tetragonal HfGeO4 (space group I4_1/a), oxygen interstitial; r2SCAN with HSE06 band edges; number of unpaired electrons in the +2 charge state 0.00; number of unpaired electrons in the +1 charge state 1; number of unpaired electrons in the 0 charge state 0.00; number of unpaired electrons in the -2 charge state 0.00
orthorhombic Ga2GeO5 (space group Cmcm), substitutional magnesium on the gallium site; r2SCAN with HSE06 band edges (remark: further charges may be stable); number of unpaired electrons in the 0 charge state 1; number of unpaired electrons in the -1 charge state 0.00
monoclinic HfCu2Te3 (space group C2/m), hydrogen interstitial; r2SCAN with HSE06 band edges; number of unpaired electrons in the +1 charge state 0.00; number of unpaired electrons in the 0 charge state 1; number of unpaired electrons in the -1 charge state 0.00
wurtzite-stannite CdCu2GeSe4, cadmium monovacancy; r2SCAN with HSE06 band edges (remark: further charges may be stable); number of unpaired electrons in the -1 charge state 1; number of unpaired electrons in the -2 charge state 0.00